Simulation summary

| Compound | Space group | Case | Method | Remark | E$_{form}$ (E$_{F}$ at midgap) [eV] |
|---|---|---|---|---|---|
| lanthanum arsenate (LaAsO$_{4}$) | I4$_{1}$/a, #88 | Vac$_{O}$ center, at the chemical potential limit most favorable to the defect | r2SCAN with HSE06 band edges | further charges may be stable | 0.67 |